| formula | system | functional | lowest Wiberg bond order from Zn to the ligand's ring N | highest Wiberg bond order from Zn to the ligand's ring N | Zn–OH Wiberg bond index | Zn–OH2 Wiberg bond index |
|---|---|---|---|---|---|---|
| aqueous [Zn(C3H4N2)2(OH)(H2O)]⁺ ion | distorted tetrahedral, singlet, ligand bound by 2 ring N, protonated at ring N ×2; ligand, in any protonation state: imidazole | ωB97M-V/SMD//B3LYP-D4 with no outer waters | 0.18 | 0.19 | 0.24 | 0.10 |